[r2SCAN] Pd4Zn (space group R-3m), (01-18) surface: specific surface energy = 1.5 J/m^2
[r2SCAN] AgAuO2 (space group P21/c), (110) surface: specific surface energy = 1.0 J/m^2
[PBEsol] IrZn4 (space group No. 87), (121) slab: specific surface energy = 1.2 J/m^2
[r²SCAN+rVV10] GaSn2Sb (space group No. 122), (112) slab: specific surface energy = 0.6 J/m^2
[r2SCAN] Ti6ON (space group P-31c), (10-10) surface: specific surface energy = 2.1 J/m^2
[r2SCAN] Nd2MgNi2 (space group P4/mbm), (201) surface, no spin: specific surface energy = 1.0 J/m^2
[r2SCAN] Sc3Sn7 (space group Cmmm), (010) surface: specific surface energy = 0.6 J/m^2
[r2SCAN] Pr3CoC4 (space group No. 12), (100) slab, treated as non-magnetic: specific surface energy = 1.3 J/m^2
[r2SCAN] Ti3PtN (space group No. 167), (01-12) slab: specific surface energy = 2.3 J/m^2
[r²SCAN+rVV10] Pd2S3 (space group No. 59), (001) slab: specific surface energy = 0.1 J/m^2
[r²SCAN+rVV10] Hf3Sn (space group No. 139), (100) slab: specific surface energy = 1.9 J/m^2
[r²SCAN+U] copper chromite (space group No. 141), (001) slab (remark: may be polar): specific surface energy = 1.3 J/m^2
[r2SCAN] Zr7Pd3 (space group No. 186), (40-41) slab: specific surface energy = 1.7 J/m^2
[r2SCAN] Cu2SiTe3 (space group No. 9), (101) slab (remark: may be polar): specific surface energy = 0.4 J/m^2
[r²SCAN+rVV10] Cu2CdSnSe2S2 (space group C2), (100) surface: specific surface energy = 0.4 J/m^2
[r²SCAN+rVV10] Sc2SiSe (space group No. 141), (100) slab: specific surface energy = 0.9 J/m^2
[r2SCAN] PrCo2As2 (space group I4/mmm), (001) surface: specific surface energy = 1.0 J/m^2
[r²SCAN+rVV10] Cu2ZnSiTeS3 (space group No. 8), (001) slab: specific surface energy = 0.6 J/m^2
[LDA] BaZrN2 (space group No. 129), (001) slab: specific surface energy = 0.7 J/m^2
[r2SCAN] TiWB (space group Cmcm), (170) surface: specific surface energy = 3.3 J/m^2
[r²SCAN+rVV10] β-sodium aluminate, (110) slab (remark: may be polar): specific surface energy = 1.7 J/m^2
[r²SCAN+rVV10] Cs6SeI4 (space group No. 167), (10-10) slab: specific surface energy = 0.2 J/m^2
[r2SCAN] ThCoGa (space group No. 189), (20-21) slab, treated as non-magnetic: specific surface energy = 1.4 J/m^2
[r²SCAN+rVV10] Pb23MgO24 (space group Amm2), (102) surface: specific surface energy = 0.4 J/m^2
[r2SCAN] La2Pd3Cd (space group No. 62), (111) slab: specific surface energy = 1.1 J/m^2
[r2SCAN] Ho5Tl2Ga (space group No. 140), (111) slab: specific surface energy = 1.1 J/m^2
[r²SCAN+rVV10] Sc2InTe (space group No. 194), (10-11) slab (remark: perhaps lowered by a distortion): specific surface energy = 0.9 J/m^2
[r2SCAN] SnGe2O6 (space group No. 15), (11-1) slab: specific surface energy = 0.9 J/m^2
[r2SCAN] BaMg6Si2 (space group C2/m), (001) surface: specific surface energy = 0.7 J/m^2
[r²SCAN+D4] Sb3Se4 (space group No. 166), (0001) slab: specific surface energy = 0.1 J/m^2
[r2SCAN] BaNd2CoO5 (space group No. 71), (015) slab (remark: may be polar): specific surface energy = 1.2 J/m^2
[r2SCAN] Mn3GaN (space group Pm-3m), (310) surface: specific surface energy = 1.3 J/m^2